[DFT (LDA)] Pt6Zn8Al (space group R-3), (0001) surface, 10.3 Å film (remark: doubtful: it includes the strain energy of another functional's geometry): γ_surf = 1.63 J m-2
[DFT-r2SCAN] triclinic ordered In0.625Ga0.375Sb (space group P1), neutral Sb monovacancy (site 8 of 8), 32-atom host supercell: mean radial displacement of the defect's first coordination shell (positive outward) = -0.680 Å, largest atomic shift in the host crystal = 3.102 Å
[DFT-PBEsol] monoclinic CuAg5As2S8 (space group C2): enthalpy of mixing ΔH_mix from the I-42m end members Cu3AsS4 and Ag3AsS4 = 1.523 meV atom⁻¹
[DFT-PBEsol] CsIF6 (space group R-3), (11-20) surface, 16.2 Å film: theoretical lowest direct bandgap = 4.076 eV
[BLYP] cubic WPt12(0 0 1) (space group Im-3), d_slab = 11.1 Å (remark: doubtful: it includes the strain energy of another functional's geometry): γ_surf = 1.22 J m-2
[r²SCAN+SOC] tetragonal Zr4In2N (space group I4_1/amd): density of states N(E) averaged over approximately EF ± 0.4 eV = 0.575 states/eV per atom
[DFT-HSE06] monoclinic MgSn4Te5 (space group C2/m), neutral Sn monovacancy (site 1 of 2), 30-atom cell, μi = μi(pure element) (remark: doubtful: it includes the strain energy of another functional's geometry): defect formation energy = 0.81 eV
[DFT-r2SCAN] Mo2GaC MAX phase, Ni at the Mo position, on 1 of 16 sublattice sites: substitutional energy = 0.41 eV